Simulation summary

Calculations on ScRh₃B₂ (P6/mmm) with r²SCAN+rVV10 yield a calculated band gap of 0.00 eV.